First-principles data

- diamond cubic Si [Fd-3m], gold–carbon complex (Au_Si–C_Si), charge state 0, total spin 1/2, point group approx. Cs: DD-PBE0 on HSE06 geometries summed spin population Σρ(Au) 0.17 electrons, summed spin population Σρ(C) 0.02 electrons, summed spin population Σρ(Si) 0.82 electrons